Calculated properties

With r2SCAN + spin-orbit coupling, we obtain for La2Cu2O2TeSe (P4mm) a undoped carriers of each sign (900 K) of 8.7e+15 per cm³.
With r2SCAN + spin-orbit coupling, we obtain for Ca2Ir2Si (C2/c) (remark: The undoped crystal's own electrons and holes change the coefficient by 10 μV/K or more up to 10²¹ per cm³ at 300 K, up to 10²¹ at 600 K and up to 10²¹ at 900 K, and the second set's often at heavier doping and lower temperature too. Those values, of which some even have their sign reversed, hang on the overlap, and on giving electrons and holes the same relaxation time. HSE06 gives these bands no gap) a undoped carriers of each sign (300 K) of 8.1e+20 per cm³, a undoped carriers of each sign (600 K) of 8.8e+20 per cm³ and a undoped carriers of each sign (900 K) of 1e+21 per cm³.
With HSE06 + spin-orbit coupling, we obtain for AlSb (P42/mnm) a undoped carriers of each sign (600 K) of 4e+14 per cm³ and a undoped carriers of each sign (900 K) of 3.3e+16 per cm³.
Calculations on Cd4TeSe3 (P-43m) with HSE06 + spin-orbit coupling yield a undoped carriers of each sign (900 K) of 1.2e+16 per cm³.